TcLi8O6 (space group R-3)
functional: r²SCANh
heat of formation: -2.02 eV per atom

Nb4MgSe8 (space group F-43m)
functional: DFT-r2SCAN
heat of formation: -1.05 eV per atom

Ca2Y3Te4Cl2 (space group P-3m1)
functional: r²SCAN+rVV10
heat of formation: -1.94 eV per atom

CoFe2 (space group C2/m)
functional: DFT-r2SCAN
heat of formation: -0.17 eV per atom

TaGeSi (space group I4mm)
functional: DFT-r2SCAN
heat of formation: -0.24 eV per atom

ZnSiSb2 (space group I-42d)
functional: DFT-HSE06
heat of formation: -0.04 eV per atom

V2B3 (space group Cmcm)
functional: DFT-r2SCAN
heat of formation: -0.85 eV per atom
observed: formation enthalpy -345.18 kJ/mol (298 K)

Be9Sb2SiTe8 (space group Pmm2)
functional: r²SCAN+rVV10
heat of formation: -0.31 eV per atom

Al2GaAg2 (space group R-3m)
functional: DFT-r2SCAN
heat of formation: 0.01 eV per atom

Ga2ZnGeN4 (space group I-4)
functional: DFT-HSE06
heat of formation: -0.39 eV per atom

ZnNiHoSi2 (space group P4/nmm)
functional: DFT-r2SCAN
heat of formation: -0.71 eV per atom

SnTl2S3 (space group Pnma)
functional: r²SCAN+rVV10
heat of formation: -0.47 eV per atom

BeP2 (space group P2_1/c)
functional: DFT-r2SCAN
heat of formation: -0.39 eV per atom

Al2Zn2Y3Si4As (space group R3m)
functional: DFT-r2SCAN
heat of formation: -0.65 eV per atom

Bi2S3 (space group P-3m1)
functional: optB88-vdW
heat of formation: -0.42 eV per atom
observed: Bi2S3 (bismuthinite, Pnma): formation enthalpy -143.1 kJ/mol

Be5Al6O14 (space group P1)
functional: DFT-r2SCAN
heat of formation: -3.02 eV per atom

Mo2WGaLiO8 (space group Cmc2_1)
functional: DFT-HSE06
heat of formation: -2.00 eV per atom

AlRh3Fe2 (space group P-3m1)
functional: DFT-r2SCAN
heat of formation: -0.55 eV per atom

TaLaSi2N4S (space group P-6c2)
functional: DFT-r2SCAN
heat of formation: -1.39 eV per atom

Cr3Fe2O12 (space group P2_1/c)
functional: DFT-r2SCAN
heat of formation: -1.73 eV per atom

AlZn2AgSe4 (space group I-42m)
functional: DFT-r2SCAN
heat of formation: -0.79 eV per atom

NbInBr6 (space group P312)
functional: r²SCAN+rVV10
heat of formation: -0.97 eV per atom

HgBe4Te2Se2 (space group P3m1)
functional: DFT-r2SCAN
heat of formation: -0.54 eV per atom

Cu7Bi8AgO8Se2S6 (space group Pmm2)
functional: r²SCAN+rVV10
heat of formation: -0.79 eV per atom